## S-covered Ge(100) at 1.6 S atoms/nm², starting from the clean p(2×2) buckled-dimer surface, 1.28 nm² supercell
r2SCAN+rVV10 results
remark: a rebuilt layer, which a real surface needn't reach; from a provisional projection
bond-averaged S-Ge ICOHP for added S atoms with Ge coordination number 3: -4.09 eV
⟨ICOBI⟩(S–Ge), added S, CN_Ge = 3: 0.74